DFT results

r²SCAN run on TiAs2-type HfSb2 finished: lightness in the CIE L*a*b* color space = 77, CIELAB red-green coordinate a* = 1, color parameter b* = 0.00, CIELAB chroma C* = 1
r²SCAN run on MoTa7 [R-3m] finished: interband part of Im ε(ω) at a photon energy of 3 eV = 17, interband part of Im ε(ω) at a photon energy of 5 eV = 15
r²SCAN run on RuBa2K3O6 [C2/m] finished: enthalpy of formation = -1.91 eV/atom
r²SCAN run on AlRu3Mn2 [Cmmm] finished: Mn 3d electron count per atom (filled states) = 5.5, Mn 3d-band center vs. E_F (occupied states) = -2.79 eV, Ru 4d electron count per atom (filled states) = 7.5, Ru 4d-band center vs. E_F (occupied states) = -2.52 eV, Al 3p electron count per atom (filled states) = 2.2, Al 3p-band center vs. E_F (occupied states) = -3.54 eV